1. LiReO₃ [R3c]: AM05 electronic DOS in a window of about ±0.2 eV centered on the Fermi energy 0.471 states/eV per atom
2. ordered Hf₀.₄Zr₀.₆C [C2/m], (100)-oriented surface, 14.2 Å slab: GGA-PBEsol electronic DOS in a window of about ±0.2 eV centered on the Fermi energy 0.378 states/eV per atom